Simulation summary

rev-vdW-DF2 predicts that the reaction Ru(cymene)(tmm)* + O* → Ru(cyclo[C(C(CH3)2)CHCHC(CH3)CHCH])(tmm)* + OH* on Ru(0001) precovered with 5.0 O per nm² (1.59 nm² cell, cymene: p-cymene, tmm: trimethylenemethane) (remark: this method missed its lab check on clean surfaces' barriers) has a transition-state energy relative to the separately adsorbed reactants of 1.48 eV.